Computed values

1. beta-Si3N4, Pt incorporated on the Si sublattice, q = -4, Pt displaced from the lattice site after relaxation: r2SCAN distance from Pt to N (the 3rd nearest N among the neighbors of Pt and of its starting site) 2.31 Å, stretching force constant between Pt and N (the 3rd nearest N among the neighbors of Pt and of its starting site) 3.4 eV/Å², distance from Pt to Si (the 2nd nearest Si among the neighbors of Pt and of its starting site) 2.38 Å, stretching force constant between Pt and Si (the 2nd nearest Si among the neighbors of Pt and of its starting site) 5.9 eV/Å², distance from Pt to N (the 4th nearest N among the neighbors of Pt and of its starting site) 2.49 Å, stretching force constant between Pt and N (the 4th nearest N among the neighbors of Pt and of its starting site) 0.5 eV/Å²